Calculations on cubic Pt(110) on top of rhombohedral SrCN₂(011̄2) with r²SCAN+rVV10 yield a closest atomic contact across the interface of 2.10 angstrom and an interfacial dipole shift of 2.17 eV. Calculations on orthorhombic FeP₂(010) on top of trigonal SiO₂(101̄0) with r²SCAN+rVV10 yield a closest atomic contact across the interface of 1.60 angstrom. Calculations on Fm-3m YSe(100) on Pnma Sb2S3(100) with r²SCAN+rVV10 yield a closest atomic contact across the interface of 2.62 angstrom and an interfacial dipole shift of -1.53 eV. With r²SCAN+rVV10, we obtain for P63/mmc Dy(10-11) on Fm-3m CaO(100) a closest atomic contact across the interface of 2.35 angstrom and an interfacial dipole shift of 2.85 eV. With r²SCAN+rVV10, we obtain for cubic SmRh(100) on top of rhombohedral KBrO₃(112̄0) a closest atomic contact across the interface of 2.09 angstrom and an interfacial dipole shift of 0.796 eV. With r²SCAN+rVV10, we obtain for cubic ZrRh₃(100) on top of cubic InAs(100) a closest atomic contact across the interface of 2.38 angstrom and an interfacial dipole shift of 0.799 eV. Calculations on I4/m Ta4N5(100) on P-6m2 ZrTe(10-11) with r²SCAN+rVV10 yield a closest atomic contact across the interface of 2.27 angstrom. With r²SCAN+rVV10, we obtain for hexagonal AuSn(0001) on top of cubic C(111) a closest atomic contact across the interface of 2.32 angstrom. Calculations on cubic TiN(100) on top of orthorhombic PbBr₂(100) with r²SCAN+rVV10 yield a closest atomic contact across the interface of 2.75 angstrom and an interfacial dipole shift of -2.00 eV. With r²SCAN+rVV10, we obtain for rhombohedral NaInS₂(101̄1) on top of cubic Si(111), coincidence cell 3 a closest atomic contact across the interface of 2.16 angstrom. Calculations on cubic HfN(100) on top of tetragonal BAsO₄(100) with r²SCAN+rVV10 yield a closest atomic contact across the interface of 1.95 angstrom and an interfacial dipole shift of -4.52 eV. With r²SCAN+rVV10, we obtain for cubic Au(111) on top of tetragonal MgAs₄(101) a closest atomic contact across the interface of 2.47 angstrom and an interfacial dipole shift of 0.902 eV. With r²SCAN+rVV10, we obtain for hexagonal Yb₃Si₅(101̄0) on top of hexagonal CdSe(101̄0) a closest atomic contact across the interface of 2.57 angstrom and an interfacial dipole shift of -0.498 eV. With r²SCAN+rVV10, we obtain for cubic Ag(100) on top of tetragonal BaWO₄(001) a closest atomic contact across the interface of 2.51 angstrom and an interfacial dipole shift of 0.757 eV. With r²SCAN+rVV10, we obtain for cubic FeCo(110) on top of tetragonal AuBr(001) a closest atomic contact across the interface of 2.47 angstrom and an interfacial dipole shift of -0.518 eV. With r²SCAN+rVV10, we obtain for cubic SmRh(111) on top of hexagonal WSe₂(0001) a closest atomic contact across the interface of 2.36 angstrom and an interfacial dipole shift of -0.333 eV.